Computed values

r²SCAN predicts that Ba3PbW2O6F8 (P1) (at the lattice parameters of Ba3CaW2O6F8) has an orientationally averaged effective hole mass (harmonic average) of 3.651 m_0. GLLB-SC gives NaMg2AlSeS3 (Cm) (+1% biaxial strain in the (010) plane) (remark: doubtful) an orientationally averaged effective hole mass (harmonic average) of 2.053 m_0. r²SCAN predicts that YAgS2 (C2/m) has an orientationally averaged effective hole mass (harmonic average) of 0.480 m_0, a Hill-averaged shear modulus G_H of 19.52 GPa, an isotropic Young's modulus in the Voigt–Reuss–Hill (VRH) scheme of 52.36 GPa, a Poisson's ratio (Voigt–Reuss–Hill average) of 0.341 and a longitudinal sound velocity v_l (polycrystalline) of 4.176 km s⁻¹. r2SCAN+D3(BJ) gives C17H10N5O8Se4 (P-1) (remark: doubtful) an orientationally averaged effective hole mass (harmonic average) of 2.493 m_0.